First-principles data

* Mg2Zn2S3Se (P3m1, #156), (11-20) surface plane, film thickness 7.9 Å: GGA-PBEsol ionization energy 6.01 eV
* SnGeSeTe (R3m, #160), (11-20) surface plane, film thickness 8.5 Å: MS2 ionization energy 4.90 eV
* SiO2, (0001) film, about 13 Å thick: r2SCAN+rVV10 electron affinity 4.39 eV
* Sc3Al2N5 (R-3m, #166), Zn-on-Al substitution, doped with 16.7% zinc: GGA-PBEsol lattice constant a 3.074 Å, lattice constant c 37.27 Å, mean distance from the doped site to its 6 nearest neighbours 2.206 Å, change in volume per atom 1.158 %
* gamma-TiCu (P4/nmm), (001) surface, 11.8 Å film: BLYP (remark: doubtful: it includes the strain energy of another functional's geometry) surface energy 2.08 J/m²
* Ti2Ag (I4/mmm, #139), (0 0 1) surface plane, film thickness 5.9 Å: PBE+rVV10L density of states within about 0.2 eV of the Fermi level 2.095 states/eV per atom
* TiSiO4 (Pmn21): GGA-PBE (remark: doubtful: it includes the strain energy of another functional's geometry) formation energy -2.73 eV per atom
* wurtzite boron nitride, (10-10) surface plane, film thickness 8.8 Å: WC electron affinity 2.69 eV; vs lab value: BN (cubic, F-43m): electron affinity = -0.3 eV
* BiSbSeTe2 (R3m, #160): PBE+D3(BJ) lattice constant a 4.244 Å, lattice constant c 29.53 Å, density 7.191 g/cm³, mean distance to the nearest neighbour 3.017 Å, mean spacing of the layers 9.842 Å
* SbInSe2Te (Cm, #8): PBE+D3(BJ) mean distance from In to its 6 nearest neighbours 2.893 Å
* InNbSi2 (R3m, #160), (11-20) surface plane, film thickness 6.9 Å: LDA work function 4.58 eV
* Ga2AlP3 (I-4m2, #119), (1 0 0) surface plane, film thickness 3.9 Å: HSE06@PBE electron affinity 3.45 eV
* SiGeS4O12 (P-1): GGA-PBE electron effective mass 0.93 electron masses
* Sc3Al2InN6 (Cm, #8): r²SCAN hole mass (harmonic mean over directions) 0.444 m_e
* Ge2N2O (Cmc21, #36), H-on-O substitution, doped with 25% hydrogen: GGA-PBE net spin moment of the cell 0.938 μB, largest spin moment on one atom 0.109 μB
* niobium diselenide (R-3m, #166), two-dimensional structure, 3L: PBE+D3(BJ) density of states within about 0.2 eV of the Fermi level 0.591 states/eV per atom
* Nb4CN2 (I4/mmm, #139), (1 0 0) surface plane, film thickness 8.9 Å: r²SCAN (remark: doubtful: it includes the strain energy of another functional's geometry) surface energy 1.74 J/m²
* ScInN2, film, in (11-20) orientation,, roughly 7 Å in thickness, outermost Sc sites occupied by Y: HSE calculated band gap 2.15 eV
* Sc2InGaAl2N6 (C2, #5): optB88-vdW (remark: doubtful: it includes the strain energy of another functional's geometry) energy of mixing from ScInAlN3 and ScGaAlN3 in the Imm2 structure 8.598 meV/atom
* MoVS3Se (P3m1, #156), Nb-on-vanadium substitution, 1 of 4 replaced: vdW-DF (remark: doubtful: it includes the strain energy of another functional's geometry) substitution energy -0.29 eV
* TiCu6Ga (P4/mmm), Li substituting for Ga, 1 in 4: rev-vdW-DF2 (remark: doubtful: it includes the strain energy of another functional's geometry) substitution energy 0.28 eV
* gamma-Ge3N4 (Fd-3m), Sn substituting for Ge (6-fold site), 1 in 12: PET-OMat-S (machine-learned potential) substitution energy 1.07 eV
* LaPd2Ge2 (I4/mmm, #139), (1 0 0) surface plane, film thickness 4.4 Å: GGA-PBE work function 4.00 eV
* niobium(V) oxide (Pbam, #55), neutral F at an interstitial site, 28-atom simulation cell: GGA-PBEsol net spin moment of the cell 1 μB, largest spin moment on one atom 0.357 μB